Computed values

## bcc Mo(110) / one sheet of graphene / bcc Mo(110) junction, bottom to top, 6:8:6 surface-cell match, max strain 2.3%, close-packed rows of each layer rotated 7° then 7° from the layer below, zigzag rows for the sheet
vdW-DF-cx results
remark: the same calculation in r2SCAN missed its lab check; an idealized interface; a layer is distorted or partly rebuilt
work of adhesion (between the graphene and the upper Mo): 1.50 J/m²

## gas-phase dissociative ionization e⁻ + TiCp(NMe2)3 → Ti(NMe2)3 + Cp⁺ + 2 e⁻
B2GP-PLYP-D3(BJ)//ωB97X-D3(BJ) results
remark: not checked against measurements
0 K thermochemical limit for the reaction: 11.94 eV

## InGaZnO4 (P2/m), Al on Ga's site next to Sn on Ga's site, Ga and Zn ordered in rows, charge +1, atom: O with 1 Al at 1.83 Å, 1 Sn at 1.99 Å and 1 Zn at 2.03 Å, 1.8 Å from the defect
HSE06 ΔSCF on r2SCAN geometries results
remark: such values missed their lab check
O 1s core-level shift relative to the same site in the perfect crystal: 0.76 eV
O 1s core-level binding energy shift relative to the average over O sites in the perfect crystal: 1.03 eV

## Ru(CH3NC(CH2)NCH3)(Me-amd)(CO)2 adsorbed on Ru(10-11), Me-amd: N,N'-dimethylacetamidinate
rev-vdW-DF2 results
net adsorbate charge (Bader partitioning of the electron density): -1.48 e
adsorbate-induced work function change, one adsorbate per 1.59 nm²: -0.91 eV
ω_max of the adsorbate (harmonic): 3104 1/cm